AlB3N4 [Imm2] (at 2 GPa) was studied in PET-OMAD-S+D3(BJ) (machine-learned potential), where its volume per atom equals 9.6 Å3/atom.
BiFe2O6Ti [R3] was studied in DFT (r2SCAN), where its net magnetization equals 0.00 Bohr magnetons per atom.
CoMnPt [I4mm] (on the lattice of MnCoNi) was studied in DFT (PBEsol), where its average distance from each atom to its closest neighbor equals 2.330 Å and its average distance from the Pt site to its 10 nearest neighbors equals 2.461 Å.
Within PBE0@PBE, Al2InN3 [Cmc21] (+2% biaxial strain in the (001) plane, other dimensions held) is found to have a calculated min. direct gap of 3.798 eV.